Computed values

Compound	Case	Functional	Remark	Result
the gas-phase dissociative electron attachment e⁻ + Mg(NH2)(NHtBu) → Mg(NHtBu) + NH2⁻	-	PBE0-D3(BJ)//ωB97X-D3(BJ)	not checked against measurements	thermochemical threshold E_th(0 K) 2.85 eV
a-InGaZnO (In:Ga:Zn = 1:3:2)	Ga atom (bonded to 4 O; 3.58 Å from the defect) at interstitial H (charge -1; as a hydroxyl; nearest metals Zn at 2.7 Å, Ga at 2.7 Å, Ga at 2.9 Å, In at 2.9 Å and Ga at 3.2 Å)	r²SCAN	such values missed their lab check; a learned potential made the glass; metals trap two of the electrons, and in HSE06 such forms are almost never as stable as charge +1	⁷¹Ga NMR quadrupolar coupling parameter C_Q 23.3 MHz; asymmetry parameter of the nuclear quadrupole interaction 0.23
La-doped polar orthorhombic Hf0.5Zr0.5O2 (Pca2₁) with La on 12.5% of cation sites and charge-compensating vacancies on 3.12% of O sites	Hf14Zr14La4O62 SQS (one configuration), (001) film strained biaxially by 0%, collective polarization reversal, anions crossing the cation planes, Pbcm-mediated	r2SCAN+rVV10	not checked against measurements; includes an atom's hop to another site	transition-state energy for polarization switching, relative to the initial polar state 177.9 meV per formula unit; relative energy of the reversed state (initial state = 0, dopants not redistributed) 57.0 meV per formula unit; P_s along c (ΔP/2) 73.5 μC cm⁻²
α-quartz SiO2(0001) slab with a geminal hydroxyl coverage of 9.7 OH/nm²	ordered monolayer of the silanetriol C6H3F5O3Si (O-H* + R-Si(OH)3 → O-Si(OH)2R* + H2O, R = pentafluorophenyl), molecules packed at 2.44 per nm², 1 to a cell	rev-vdW-DF2	not checked against measurements; the silanes aren't cross-linked	ΔE_rxn per molecule (vs uncoated surface + gas, negative if favourable) -0.72 eV; grafting energy per unit area from the vapour onto the ungrafted surface (negative = favourable) -1.7 eV/nm²